Computed values

[rev-vdW-DF2] the reaction AlH(CH3)2F* + RuF4* → Ru(CH3)F4* + AlH(CH3)F* on Al/Ru-terminated RuAl(110) (remark: this method puts whole depositions too far uphill): ΔE_rxn (species adsorbed separately) = -0.45 eV
[rev-vdW-DF2] the reaction Al(N(CH3)2)(CH3O)* → Al(CH3O)* + N(CH3)2* on Al-terminated D023-ZrAl3(110) (remark: this method puts whole depositions too far uphill): ΔE_rxn (species adsorbed separately) = 0.02 eV
[optB88-vdW//rev-vdW-DF2] CH₃OH* → CH₂OH* + H* step on rhodium(111) carrying 2.5 preadsorbed N,N'-dimethylacetamidinate (Me-amd) ligands per nm², 1.57 nm² cell, Me-amd: N,N'-dimethylacetamidinate (remark: not checked against measurements): ΔE_rxn (species adsorbed separately) = 0.10 eV
[r2SCAN+rVV10//rev-vdW-DF2] dissociation of adsorbed CH₃CH₂OH into adsorbed CH₃CHOH and H on CH₂CHCH₂-precovered Mo(110) (2.7 CH₂CHCH₂ per nm²), slab cell with a surface area of 1.12 nm² (remark: not checked against measurements): ΔE_rxn (species adsorbed separately) = -0.39 eV
[optB88-vdW//rev-vdW-DF2] dissociation of adsorbed CH₃C(O)₂CHC(CH₃)O into adsorbed acetylacetonate and adsorbed O on Pt(111), acac: acetylacetonate (remark: not checked against measurements): ΔE_rxn (species adsorbed separately) = -0.21 eV
[RPBE//rev-vdW-DF2] the reaction H2O* → OH* + H* on Ir(211) precovered with 1.8 CH2CHCH2 per nm², 1.09 nm² cell (remark: not checked against measurements): ΔE_rxn (species adsorbed separately) = -0.69 eV
[optB88-vdW//rev-vdW-DF2] the reaction Si3H8* → SiH3SiH2SiH2* + H* on Si-terminated PtSi(011) (axes b < a < c) precovered with 3.8 CH2CHCH2 per nm², 1.58 nm² cell (remark: not checked against measurements): ΔE_rxn (species adsorbed separately) = -0.73 eV
[rev-vdW-DF2 on r2SCAN+rVV10 geometries] silicon-rich hydrogenated amorphous silicon nitride (SiN:H) with 13% H (modelled as Si52N56H16), reaction Si-H + HCl → Si-Cl + H2 of one molecule with one Si-H bond, mean over 3 typical bonds (remark: the same calculation in r2SCAN+rVV10 missed its lab check on reaction energies; the glass is a bond-switching model; many such bonds gave no path): reaction energy (relative to the gas-phase molecule and pristine glass, by-product in the gas phase, negative if exothermic) = -0.46 eV
[r2SCAN+rVV10] α-Al₂O₃(0001) hydroxylated to 15.3 bridging OH/nm², reaction O-H* + SnMe(NMe2)3 → O-SnMe(NMe2)2* + HNMe2 (first ligand exchange), A_cell = 1.37 nm² (remark: not checked against measurements; other bonds change too): E_rxn (non-interacting reactants to non-interacting products) = -1.37 eV
[r2SCAN+rVV10//rev-vdW-DF2] SiH₃Cl(a) → SiH₃(a) + Cl(a) on Si-terminated Mo₃Si(110) predosed to a coverage of 5.9 I atoms/nm², slab cell with a surface area of 1.35 nm² (remark: not checked against measurements; an adsorbed state may be short-lived): ΔE_rxn (species adsorbed separately) = 1.09 eV
[rev-vdW-DF2 on r2SCAN+rVV10 geometries] Zr₂Al₂O₇ in non-crystalline form, reaction Zr-O + HBr → Zr-Br + H-O of one molecule with one Zr-O bond, at one 2.15 Å bond chosen for a low-lying TS, where the attacked Zr has 7 O neighbors and the leaving O has 2 Al and 1 Zr, at 103° and 129° to the bond (remark: the same calculation in r2SCAN+rVV10 missed its lab check on reaction energies; a learned potential made the glass; other bonds change too; the search is unsure in glasses with a metal; the molecule splits at another bond first; the attacked bond doesn't fully break): net reaction energy E_rxn (reference: molecule in vacuum and empty glass matrix, negative values favorable) = 0.70 eV
[optB88-vdW//rev-vdW-DF2] the reaction cyclo[CCHCHCHCH]* → CHCHCHCHC* on Si-terminated HfSi(210) (axes b < c < a) (remark: not checked against measurements): ΔE_rxn (species adsorbed separately) = 0.33 eV